Relaxed structures from a DFT study of Ni substituting for Al at the Σ3 (112)[1-10] symmetric tilt grain boundary in CsCl-type IrAl

They can include metastable forms and reference structures, such as a clean host or a free molecule. Learned potentials proposed many of the starting structures, and made any amorphous part.

A periodic cell (Al79Ir80Ni, net moment 0.4 μB), relaxed in r2SCAN with the first 24 atoms held:
160
Lattice="8.4672 5.1851 0 -8.4672 5.1851 0 0 0 24.7844" pbc="T T T"
Ir -2.117 1.778 0
Ir 2.117 1.778 0
Al -6.35 4.373 0
Al -2.117 4.373 0
Al 2.117 4.373 0
Al 6.35 4.373 0
Ir -2.117 6.963 0
Ir 2.117 6.963 0
Al 0 0.901 1.334
Al -4.234 6.087 1.334
Al 0 6.087 1.334
Al 4.234 6.087 1.334
Ir -4.233 3.48 1.367
Ir 0 3.48 1.367
Ir 4.233 3.48 1.367
Ir 0 8.665 1.367
Al 0 0.901 23.45
Ir -4.233 3.48 23.418
Ir 0 3.48 23.418
Ir 4.233 3.48 23.418
Al -4.234 6.087 23.45
Al 0 6.087 23.45
Al 4.234 6.087 23.45
Ir 0 8.665 23.418
Al -2.117 2.602 2.497
Al 2.117 2.602 2.499
Ir -6.352 5.202 2.525
Ir -2.117 5.203 2.525
Ir 2.116 5.202 2.524
Ir 6.349 5.201 2.524
Al -2.118 7.787 2.499
Al 2.116 7.788 2.496
Al -4.235 4.336 3.749
Al 0 4.333 3.75
Al -0.003 9.518 3.75
Ir -0.001 1.736 3.778
Al 4.232 4.333 3.751
Ir -4.235 6.924 3.784
Ir -0.001 6.922 3.778
Ir 4.232 6.924 3.775
Ir -2.118 3.466 4.976
Ir 2.117 3.462 4.982
Al -6.351 6.054 4.976
Al -2.117 6.054 4.976
Al 2.117 6.052 4.969
Al 6.349 6.053 4.969
Ir -2.119 8.648 4.982
Ir 2.115 8.651 4.976
Al -4.234 2.597 6.2
Al 0 2.594 6.201
Al 4.233 2.6 6.224
Ir -4.234 5.189 6.2
Ir 0.003 5.185 6.198
Ir 4.233 5.194 6.194
Ir 8.462 5.185 6.198
Al -0.001 7.779 6.201
Ir -2.118 1.733 7.406
Ir 2.107 1.722 7.422
Al -6.355 4.323 7.431
Al -2.114 4.323 7.431
Al 2.125 4.322 7.438
Al 6.341 4.321 7.439
Ir -2.107 6.907 7.422
Ir 2.117 6.918 7.405
Ir 0.004 3.447 8.617
Ir 4.233 3.449 8.615
Ir -4.234 3.456 8.61
Ir -0.005 8.632 8.617
Al -0.016 0.851 8.659
Al -4.234 6.05 8.655
Al 0.018 6.036 8.659
Al 4.234 6.022 8.666
Al -2.116 2.592 9.897
Al 2.145 2.624 9.928
Ir -6.357 5.173 9.865
Ir -2.109 5.176 9.866
Ir 2.14 5.188 9.861
Ir 6.33 5.189 9.863
Al -2.148 7.81 9.931
Al 2.116 7.776 9.897
Ir -0.003 1.715 11.028
Ir -4.238 6.908 11.018
Ir 0.003 6.899 11.028
Ir 4.234 6.926 11.012
Al -4.234 4.3 11.057
Al 0.01 4.3 11.056
Al -0.01 9.484 11.056
Ni 4.234 4.292 11.261
Ir 2.021 3.347 12.428
Ir -2.12 3.396 12.393
Al -6.34 5.976 12.388
Al -2.129 5.978 12.388
Al 2.152 5.951 12.359
Al 6.315 5.951 12.36
Ir -2.022 8.533 12.431
Ir 2.11 8.581 12.394
Al 4.235 4.26 13.616
Al -4.233 4.275 13.723
Al -0.005 4.275 13.721
Ir 4.235 6.887 13.735
Al 0.006 9.46 13.722
Ir -0.012 1.688 13.752
Ir -4.233 6.869 13.757
Ir 0.015 6.873 13.752
Al -2.118 2.566 14.879
Al 2.118 2.568 14.878
Ir -6.356 5.15 14.92
Ir -2.11 5.15 14.92
Ir 2.13 5.155 14.903
Ir 6.339 5.156 14.905
Al 2.12 7.75 14.878
Al -2.116 7.753 14.879
Al -0.008 0.838 16.128
Ir 4.234 3.441 16.148
Al -4.232 6.028 16.13
Al 0.011 6.022 16.128
Al 4.235 6.022 16.118
Ir -4.233 3.433 16.167
Ir 0.003 3.433 16.168
Ir -0.002 8.618 16.169
Al 2.122 4.309 17.345
Al 6.346 4.309 17.345
Ir -2.118 1.714 17.369
Ir 2.117 1.712 17.364
Al -6.351 4.309 17.354
Al -2.115 4.309 17.354
Ir -2.116 6.898 17.365
Ir 2.119 6.899 17.368
Al 0 2.583 18.584
Ir -4.233 5.177 18.584
Ir 0.002 5.176 18.584
Ir 4.234 5.177 18.583
Al -4.233 7.772 18.572
Al 0 7.768 18.584
Al 4.234 7.769 18.584
Ir -0.001 10.361 18.584
Ir -2.117 3.455 19.805
Ir 2.118 3.454 19.801
Al -6.35 6.044 19.813
Al -2.117 6.044 19.813
Al 2.117 6.043 19.813
Al 6.35 6.043 19.814
Ir -2.118 8.639 19.801
Ir 2.116 8.64 19.805
Ir 0 1.73 21.005
Al -4.234 4.328 21.036
Al 0 4.326 21.035
Al 4.233 4.326 21.034
Ir -4.234 6.916 21.003
Ir 0 6.915 21.005
Ir 4.234 6.916 21.006
Al -0.001 9.511 21.035
Al -2.116 2.599 22.289
Al 2.117 2.598 22.287
Ir -6.35 5.198 22.259
Ir -2.117 5.199 22.259
Ir 2.117 5.198 22.259
Ir 6.35 5.198 22.259
Al -2.117 7.784 22.287
Al 2.117 7.784 22.289

A periodic cell (Al79Ir80Ni, net moment 1.3 μB), relaxed in r2SCAN with the first 24 atoms held:
160
Lattice="8.4672 5.1851 0 -8.4672 5.1851 0 0 0 24.7844" pbc="T T T"
Ir -2.117 1.778 0
Ir 2.117 1.778 0
Al -6.35 4.373 0
Al -2.117 4.373 0
Al 2.117 4.373 0
Al 6.35 4.373 0
Ir -2.117 6.963 0
Ir 2.117 6.963 0
Al 0 0.901 1.334
Al -4.234 6.087 1.334
Al 0 6.087 1.334
Al 4.234 6.087 1.334
Ir -4.233 3.48 1.367
Ir 0 3.48 1.367
Ir 4.233 3.48 1.367
Ir 0 8.665 1.367
Al 0 0.901 23.45
Ir -4.233 3.48 23.418
Ir 0 3.48 23.418
Ir 4.233 3.48 23.418
Al -4.234 6.087 23.45
Al 0 6.087 23.45
Al 4.234 6.087 23.45
Ir 0 8.665 23.418
Al -2.117 2.601 2.496
Al 2.117 2.599 2.497
Ir -6.351 5.199 2.523
Ir -2.118 5.2 2.528
Ir 2.116 5.199 2.523
Ir 6.349 5.2 2.522
Al -2.117 7.785 2.499
Al 2.116 7.784 2.497
Al -4.235 4.33 3.75
Al 0 4.33 3.75
Al 4.234 4.328 3.748
Al -0.002 9.514 3.748
Ir -0.001 1.733 3.775
Ir -4.234 6.917 3.778
Ir -0.001 6.917 3.778
Ir 4.233 6.918 3.775
Ir -2.118 3.458 4.978
Ir 2.118 3.455 4.978
Al -6.353 6.044 4.969
Al 2.118 6.044 4.969
Al 6.35 6.046 4.97
Al -2.117 6.051 4.985
Ir -2.118 8.646 4.978
Ir 2.113 8.64 4.978
Al 0.001 2.587 6.198
Ir -4.241 5.176 6.197
Ir 0.006 5.176 6.198
Ir 4.238 5.181 6.192
Ir 8.462 5.181 6.192
Al -4.23 7.771 6.202
Al -0.004 7.771 6.203
Al 4.232 7.772 6.198
Ir -2.117 1.724 7.409
Ir 2.113 1.712 7.411
Al -6.359 4.311 7.433
Al -2.117 4.319 7.431
Al 2.126 4.311 7.434
Ir -2.117 6.902 7.42
Ir 2.12 6.897 7.412
Al 6.35 4.297 7.458
Al -0.001 0.847 8.647
Ir -4.239 3.443 8.613
Ir 0.006 3.444 8.613
Ir 4.221 3.439 8.61
Al 4.237 6.03 8.648
Ir 0.012 8.627 8.612
Al -4.218 6.045 8.655
Al -0.016 6.046 8.657
Al -2.117 2.591 9.896
Al 2.118 2.579 9.896
Ir -6.359 5.164 9.871
Ir -2.119 5.163 9.871
Ir 2.128 5.164 9.871
Ir 6.354 5.197 9.865
Ni -2.116 7.791 9.934
Al 2.117 7.763 9.896
Ir 0.003 1.711 11.03
Al 4.266 4.255 11.037
Ir -4.252 6.874 11.023
Ir 0.021 6.877 11.027
Ir 4.231 6.894 11.03
Al -0.032 9.442 11.039
Al -4.237 4.284 11.052
Al 0.001 4.286 11.052
Ir -2.121 3.409 12.397
Ir 2.106 3.409 12.395
Al -6.341 5.998 12.379
Al -2.117 6.023 12.357
Al 2.106 5.998 12.378
Al 6.351 6.002 12.386
Ir -2.119 8.613 12.422
Ir 2.116 8.594 12.395
Al -4.233 4.293 13.719
Al 0 4.292 13.719
Al 4.233 4.292 13.713
Al 0.001 9.478 13.714
Ir 0.003 1.71 13.756
Ir -4.228 6.898 13.758
Ir -0.003 6.899 13.759
Ir 4.233 6.895 13.756
Al -2.116 2.589 14.882
Al 2.121 2.587 14.88
Ir -6.351 5.172 14.911
Ir -2.115 5.175 14.91
Ir 2.12 5.172 14.911
Ir 6.351 5.174 14.915
Al -2.116 7.775 14.884
Al 2.116 7.772 14.88
Al 0.001 0.856 16.134
Al -4.232 6.042 16.132
Al 0.001 6.042 16.133
Al 4.235 6.041 16.134
Ir -4.233 3.453 16.166
Ir 0.002 3.452 16.166
Ir 4.235 3.453 16.168
Ir 0 8.638 16.168
Ir -2.116 1.726 17.366
Ir 2.118 1.726 17.366
Al -6.35 4.323 17.354
Al -2.116 4.323 17.352
Al 2.118 4.322 17.353
Al 6.351 4.323 17.355
Ir -2.116 6.911 17.367
Ir 2.118 6.911 17.366
Ir 0.001 0.002 18.586
Al -4.233 2.595 18.585
Al 0 2.595 18.585
Al 4.234 2.594 18.585
Ir -4.233 5.187 18.585
Ir 0.001 5.187 18.585
Ir 4.234 5.187 18.587
Al 0 7.779 18.585
Ir -2.117 3.462 19.803
Ir 2.117 3.462 19.804
Al -6.35 6.051 19.815
Al -2.116 6.051 19.815
Al 2.117 6.051 19.816
Al 6.351 6.052 19.816
Ir -2.117 8.648 19.805
Ir 2.117 8.647 19.804
Ir 0 1.736 21.006
Al -4.234 4.332 21.037
Al 0 4.332 21.037
Al 4.233 4.332 21.038
Ir -4.234 6.921 21.005
Ir 0 6.921 21.005
Ir 4.233 6.921 21.006
Al 0 9.517 21.037
Al -2.116 2.602 22.289
Al 2.117 2.601 22.289
Ir -6.35 5.201 22.259
Ir -2.117 5.202 22.259
Ir 2.117 5.201 22.259
Ir 6.351 5.202 22.26
Al -2.117 7.787 22.289
Al 2.117 7.787 22.289

A periodic cell (Al79Ir80Ni, net moment 1.2 μB), relaxed in r2SCAN with the first 24 atoms held:
160
Lattice="8.4672 5.1851 0 -8.4672 5.1851 0 0 0 24.7844" pbc="T T T"
Ir -2.117 1.778 0
Ir 2.117 1.778 0
Al -6.35 4.373 0
Al -2.117 4.373 0
Al 2.117 4.373 0
Al 6.35 4.373 0
Ir -2.117 6.963 0
Ir 2.117 6.963 0
Al 0 0.901 1.334
Al -4.234 6.087 1.334
Al 0 6.087 1.334
Al 4.234 6.087 1.334
Ir -4.233 3.48 1.367
Ir 0 3.48 1.367
Ir 4.233 3.48 1.367
Ir 0 8.665 1.367
Al 0 0.901 23.45
Ir -4.233 3.48 23.418
Ir 0 3.48 23.418
Ir 4.233 3.48 23.418
Al -4.234 6.087 23.45
Al 0 6.087 23.45
Al 4.234 6.087 23.45
Ir 0 8.665 23.418
Al -2.117 2.601 2.495
Al 2.116 2.601 2.495
Ir -6.351 5.201 2.524
Ir -2.118 5.201 2.525
Ir 2.116 5.201 2.524
Ir 6.349 5.201 2.523
Al -2.117 7.786 2.495
Al 2.117 7.786 2.495
Al -4.234 4.331 3.747
Al -0.001 4.331 3.747
Al 4.232 4.332 3.747
Al 0 9.517 3.747
Ir -0.001 1.736 3.778
Ir -4.234 6.92 3.777
Ir -0.001 6.92 3.777
Ir 4.233 6.92 3.778
Ir -2.117 3.46 4.979
Ir 2.116 3.46 4.979
Al -6.351 6.049 4.969
Al 2.116 6.049 4.969
Al 6.35 6.05 4.968
Al -2.117 6.05 4.969
Ir -2.117 8.648 4.974
Ir 2.116 8.645 4.978
Ir 0 -0.001 6.196
Al 0 2.591 6.201
Ir -4.235 5.183 6.196
Ir 0.001 5.183 6.196
Ir 4.233 5.184 6.196
Al -4.233 7.777 6.197
Al 0 7.777 6.197
Al 4.233 7.776 6.201
Ir -2.116 1.721 7.414
Ir 2.119 1.721 7.415
Al -6.35 4.317 7.432
Al -2.117 4.318 7.429
Al 2.117 4.317 7.432
Al 6.351 4.317 7.428
Ir -2.116 6.915 7.405
Ir 2.116 6.906 7.415
Ir -4.237 3.442 8.618
Ir 0.005 3.442 8.619
Ir 4.235 3.446 8.613
Al -4.235 6.038 8.65
Ir 0 8.631 8.612
Al 0.005 0.848 8.651
Al 0.003 6.038 8.65
Al 4.231 6.033 8.651
Ir -2.117 5.172 9.822
Al -2.116 2.581 9.9
Al 2.124 2.578 9.911
Ir -6.343 5.162 9.87
Ir 2.112 5.162 9.871
Ir 6.352 5.162 9.863
Al -2.116 7.75 9.922
Al 2.112 7.764 9.91
Ir 0.006 1.697 11.025
Ir -4.236 6.892 11.034
Ir 0.004 6.894 11.033
Ir 4.228 6.881 11.026
Al -4.188 4.301 11.075
Al -0.049 4.301 11.075
Al 4.226 4.278 11.06
Al 0.007 9.464 11.059
Ir -2.127 3.291 12.393
Ir 2.065 3.413 12.393
Ni -2.108 5.905 12.394
Al 6.352 5.947 12.393
Al -6.347 5.996 12.394
Al 2.113 5.996 12.393
Ir -2.122 8.565 12.392
Ir 2.152 8.598 12.393
Al -4.188 4.3 13.712
Al -0.048 4.302 13.712
Al 4.226 4.278 13.727
Al 0.007 9.464 13.727
Ir 0.007 1.698 13.76
Ir -4.234 6.892 13.752
Ir 0.005 6.895 13.754
Ir 4.228 6.881 13.76
Al -2.116 2.582 14.886
Al 2.124 2.579 14.875
Ir -6.344 5.163 14.915
Ir 2.112 5.163 14.915
Ir 6.351 5.163 14.923
Al -2.116 7.751 14.863
Al 2.112 7.764 14.876
Ir -2.117 5.173 14.964
Al 0.005 0.849 16.135
Al -4.235 6.039 16.136
Al 0.003 6.039 16.136
Al 4.231 6.034 16.135
Ir -4.237 3.443 16.168
Ir 0.005 3.443 16.167
Ir 4.235 3.447 16.173
Ir -0.001 8.632 16.174
Ir -2.116 1.721 17.372
Ir 2.119 1.722 17.37
Al -6.35 4.318 17.354
Al -2.116 4.319 17.357
Al 2.117 4.317 17.354
Al 6.351 4.317 17.357
Ir -2.116 6.915 17.381
Ir 2.116 6.906 17.37
Ir 0.001 0 18.59
Al -4.233 2.592 18.585
Al 0 2.592 18.584
Ir -4.234 5.183 18.589
Ir 0.001 5.183 18.589
Ir 4.233 5.184 18.59
Al -4.233 7.777 18.588
Al 0 7.777 18.588
Ir -2.117 3.461 19.806
Ir 2.117 3.46 19.807
Al -6.35 6.049 19.816
Al 2.117 6.049 19.816
Al 6.35 6.05 19.817
Al -2.117 6.05 19.816
Ir -2.117 8.648 19.811
Ir 2.116 8.645 19.807
Ir 0 1.735 21.007
Al -4.234 4.331 21.038
Al 0 4.331 21.038
Al 4.233 4.331 21.038
Ir -4.234 6.92 21.008
Ir 0 6.92 21.008
Ir 4.234 6.92 21.007
Al 0 9.516 21.038
Al -2.116 2.601 22.289
Al 2.117 2.601 22.289
Ir -6.35 5.201 22.261
Ir -2.117 5.201 22.261
Ir 2.117 5.201 22.261
Ir 6.351 5.202 22.262
Al -2.117 7.786 22.29
Al 2.117 7.786 22.289

A slab (Al79Ir80Ni, net moment 0.5 μB), relaxed in r2SCAN with the first 24 atoms held:
160
Lattice="8.4672 5.1851 0 -8.4672 5.1851 0 0 0 36.31" pbc="T T F"
Al -0.002 0.932 17.431
Ir -4.236 3.514 17.407
Ir -0.002 3.514 17.407
Ir 4.231 3.514 17.407
Al -4.236 6.117 17.431
Al -0.002 6.117 17.431
Al 4.231 6.117 17.431
Ir -0.002 8.699 17.407
Ir -2.119 1.817 18.763
Ir 2.114 1.817 18.763
Al -6.353 4.407 18.77
Al -2.119 4.407 18.77
Al 2.114 4.407 18.77
Al 6.348 4.407 18.77
Ir -2.119 7.002 18.763
Ir 2.114 7.002 18.763
Al -0.002 0.924 20.101
Ir -4.236 3.503 20.126
Ir -0.002 3.503 20.126
Ir 4.231 3.503 20.126
Al -4.236 6.109 20.101
Al -0.002 6.109 20.101
Al 4.231 6.109 20.101
Ir -0.002 8.688 20.126
Al -6.289 5.939 6.538
Al -2.183 5.94 6.539
Al 2.122 5.974 6.495
Al 6.343 5.975 6.496
Ir -2.129 3.356 6.673
Ir 2.1 3.381 6.657
Ir 2.126 8.541 6.676
Ir -2.107 8.567 6.657
Ni -4.235 4.346 7.467
Al -0.018 4.304 7.522
Al 4.229 4.317 7.5
Al 0.011 9.489 7.518
Ir -0.003 1.667 7.664
Ir -4.237 6.862 7.732
Ir 0 6.853 7.664
Ir 4.232 6.89 7.671
Al -2.127 2.587 8.934
Al 2.109 2.578 8.928
Al -2.116 7.763 8.928
Al 2.121 7.772 8.936
Ir -6.352 5.177 8.982
Ir -2.123 5.178 8.984
Ir 2.111 5.181 8.963
Ir 6.348 5.18 8.963
Al 0.001 0.88 10.063
Ir 4.23 3.49 10.147
Al -4.238 6.059 10.087
Al -0.009 6.066 10.063
Al 4.23 6.079 10.061
Ir -4.237 3.489 10.162
Ir 0.002 3.476 10.16
Ir -0.009 8.661 10.16
Al 2.115 4.338 11.348
Al 6.345 4.338 11.349
Ir -2.113 1.738 11.372
Ir 2.111 1.748 11.383
Al -6.353 4.336 11.353
Al -2.121 4.335 11.354
Ir -2.118 6.933 11.383
Ir 2.105 6.924 11.373
Al -4.237 2.625 12.539
Al 4.23 2.627 12.55
Ir -0.003 0.033 12.588
Al -0.003 2.622 12.557
Ir -4.238 5.222 12.592
Ir -0.005 5.218 12.588
Ir 4.229 5.219 12.581
Al -0.004 7.808 12.558
Ir -2.121 3.489 13.798
Ir 2.114 3.492 13.801
Al -6.354 6.08 13.805
Al -2.12 6.08 13.805
Al 2.114 6.079 13.802
Al 6.346 6.079 13.802
Ir -2.121 8.678 13.801
Ir 2.114 8.674 13.799
Ir -0.004 1.772 15
Al -4.237 4.364 15.019
Al -0.004 4.364 15.018
Al 4.23 4.366 15.017
Ir -4.237 6.958 14.999
Ir -0.003 6.957 15
Ir 4.23 6.957 14.995
Al -0.003 9.55 15.018
Ir -6.353 5.232 16.249
Ir -2.12 5.232 16.249
Ir 2.114 5.232 16.248
Ir 6.347 5.232 16.249
Al -2.12 2.633 16.272
Al 2.115 2.634 16.272
Al -2.12 7.819 16.272
Al 2.115 7.818 16.271
Al -2.119 2.626 21.269
Al 2.114 2.627 21.269
Ir -6.353 5.228 21.279
Ir -2.12 5.228 21.279
Ir 2.114 5.228 21.279
Ir 6.347 5.227 21.279
Al -2.119 7.811 21.269
Al 2.114 7.812 21.269
Ir -0.004 1.753 22.534
Al -4.237 4.349 22.512
Al -0.004 4.349 22.512
Al 4.23 4.349 22.512
Ir -4.237 6.939 22.534
Ir -0.004 6.938 22.534
Ir 4.23 6.939 22.534
Al -0.004 9.534 22.512
Ir -2.121 3.486 23.723
Ir 2.112 3.486 23.723
Al -6.354 6.069 23.749
Al -2.12 6.069 23.748
Al 2.113 6.069 23.749
Al 6.347 6.069 23.748
Ir -2.121 8.671 23.723
Ir 2.112 8.671 23.723
Ir -4.238 5.185 24.945
Ir -0.004 5.185 24.945
Ir 4.229 5.185 24.945
Ir 8.463 5.185 24.945
Al -4.237 2.599 24.967
Al -0.004 2.599 24.967
Al 4.23 2.599 24.967
Al -0.004 7.784 24.967
Ir -2.121 1.74 26.158
Ir 2.112 1.74 26.158
Al -6.354 4.327 26.241
Al -2.121 4.327 26.241
Al 2.113 4.327 26.241
Al 6.347 4.327 26.241
Ir -2.121 6.925 26.158
Ir 2.112 6.925 26.158
Al -0.003 0.837 27.389
Ir -4.238 3.434 27.351
Ir -0.004 3.434 27.351
Ir 4.23 3.434 27.351
Al -4.237 6.022 27.389
Al -0.003 6.022 27.389
Al 4.231 6.022 27.389
Ir -0.004 8.619 27.351
Ir -6.35 5.105 28.64
Ir -2.117 5.105 28.64
Ir 2.117 5.105 28.64
Ir 6.35 5.105 28.64
Al -2.119 2.561 28.805
Al 2.114 2.561 28.805
Al -2.119 7.746 28.805
Al 2.114 7.746 28.805
Ir -0.001 1.631 29.66
Ir -4.235 6.816 29.66
Ir -0.001 6.816 29.66
Ir 4.232 6.817 29.66
Al -4.233 4.227 29.813
Al 0 4.227 29.813
Al 4.234 4.227 29.813
Al 0 9.412 29.813

A slab (Al79Ir80Ni, net moment 1.6 μB), relaxed in r2SCAN with the first 24 atoms held:
160
Lattice="8.4672 5.1851 0 -8.4672 5.1851 0 0 0 36.31" pbc="T T F"
Al -0.002 0.932 17.431
Ir -4.236 3.514 17.407
Ir -0.002 3.514 17.407
Ir 4.231 3.514 17.407
Al -4.236 6.117 17.431
Al -0.002 6.117 17.431
Al 4.231 6.117 17.431
Ir -0.002 8.699 17.407
Ir -2.119 1.817 18.763
Ir 2.114 1.817 18.763
Al -6.353 4.407 18.77
Al -2.119 4.407 18.77
Al 2.114 4.407 18.77
Al 6.348 4.407 18.77
Ir -2.119 7.002 18.763
Ir 2.114 7.002 18.763
Al -0.002 0.924 20.101
Ir -4.236 3.503 20.126
Ir -0.002 3.503 20.126
Ir 4.231 3.503 20.126
Al -4.236 6.109 20.101
Al -0.002 6.109 20.101
Al 4.231 6.109 20.101
Ir -0.002 8.688 20.126
Al -6.35 5.966 6.5
Al -2.117 5.966 6.5
Al 2.117 5.966 6.5
Al 6.351 5.966 6.5
Ir -2.118 3.37 6.652
Ir 2.115 3.369 6.652
Ir -2.118 8.555 6.652
Ir 2.115 8.555 6.652
Al -4.236 4.299 7.505
Al -0.003 4.299 7.505
Al 4.231 4.299 7.505
Al -0.003 9.484 7.505
Ir 0 1.657 7.675
Ir -4.234 6.843 7.675
Ir 0 6.843 7.675
Ir 4.233 6.843 7.675
Al -2.12 2.575 8.923
Al 2.114 2.575 8.923
Al -2.12 7.76 8.923
Al 2.114 7.76 8.923
Ir -6.354 5.171 8.963
Ir -2.121 5.171 8.963
Ir 2.113 5.171 8.963
Ir 6.346 5.171 8.963
Al -0.004 0.876 10.071
Al -4.237 6.061 10.071
Al -0.004 6.061 10.071
Al 4.23 6.061 10.071
Ir -4.238 3.475 10.155
Ir -0.004 3.475 10.155
Ir 4.229 3.475 10.155
Ir -0.004 8.66 10.155
Al -6.354 4.333 11.349
Al -2.12 4.333 11.349
Al 2.113 4.333 11.349
Al 6.347 4.333 11.349
Ir -2.121 1.738 11.372
Ir 2.112 1.738 11.372
Ir -2.121 6.923 11.372
Ir 2.112 6.923 11.372
Ir -0.004 0.031 12.587
Al -4.237 2.62 12.553
Al -0.004 2.62 12.553
Al 4.23 2.62 12.553
Ir -4.238 5.216 12.587
Ir -0.004 5.216 12.587
Ir 4.229 5.216 12.587
Al -0.004 7.805 12.553
Ir -2.121 3.487 13.798
Ir 2.113 3.487 13.797
Al -6.354 6.077 13.802
Al -2.12 6.077 13.802
Al 2.113 6.077 13.802
Al 6.347 6.077 13.802
Ir -2.121 8.672 13.798
Ir 2.113 8.672 13.797
Ir -0.003 1.771 14.999
Al -4.237 4.363 15.017
Al -0.003 4.363 15.017
Al 4.23 4.363 15.017
Ir -4.237 6.956 14.999
Ir -0.004 6.956 14.999
Ir 4.23 6.956 14.999
Al -0.003 9.548 15.017
Ir -6.353 5.231 16.248
Ir -2.12 5.231 16.248
Ir 2.114 5.231 16.248
Ir 6.348 5.231 16.248
Al -2.119 2.633 16.271
Al 2.114 2.633 16.271
Al -2.119 7.818 16.271
Al 2.114 7.818 16.271
Al -2.119 2.627 21.268
Al 2.115 2.626 21.269
Ir -6.353 5.227 21.28
Ir -2.119 5.227 21.279
Ir 2.114 5.228 21.278
Ir 6.348 5.228 21.277
Al -2.12 7.812 21.269
Al 2.114 7.812 21.269
Ir -0.003 1.755 22.534
Al -4.237 4.352 22.511
Al -0.003 4.351 22.513
Al 4.23 4.35 22.51
Ir -4.237 6.941 22.535
Ir -0.004 6.94 22.533
Ir 4.231 6.941 22.531
Al -0.004 9.536 22.513
Ir -2.121 3.487 23.723
Ir 2.113 3.488 23.723
Al -6.354 6.071 23.75
Al -2.12 6.072 23.75
Al 2.112 6.071 23.745
Al 6.348 6.071 23.745
Ir -2.122 8.673 23.723
Ir 2.112 8.672 23.724
Ir -0.005 0.004 24.945
Ir -4.237 5.19 24.941
Ir -0.003 5.189 24.945
Ir 4.23 5.19 24.935
Al -4.237 2.602 24.964
Al -0.001 2.602 24.966
Al 4.23 2.602 24.976
Al -0.005 7.787 24.966
Ir -2.116 1.744 26.153
Ir 2.108 1.741 26.159
Al -6.356 4.33 26.236
Al -2.118 4.331 26.236
Al 2.117 4.329 26.24
Al 6.343 4.329 26.239
Ir -2.114 6.926 26.16
Ir 2.109 6.928 26.152
Ir -4.237 3.44 27.341
Ir 0 3.442 27.348
Ir -0.007 8.629 27.348
Al -0.013 0.839 27.402
Ir 4.229 3.439 27.36
Al -4.236 6.024 27.382
Al 0.008 6.024 27.402
Al 4.231 6.023 27.367
Ir -6.349 5.108 28.628
Ir -2.12 5.107 28.628
Ir 2.143 5.128 28.625
Ir 6.322 5.128 28.623
Al -2.113 2.574 28.793
Al 2.141 2.593 28.81
Al -2.147 7.777 28.806
Al 2.105 7.761 28.792
Ir 4.228 6.805 29.633
Ir 0.014 1.675 29.658
Ir -4.235 6.758 29.657
Ir -0.018 6.859 29.658
Al -4.235 4.209 29.818
Ni 4.234 4.17 29.833
Al 0.016 4.265 29.801
Al -0.017 9.45 29.8
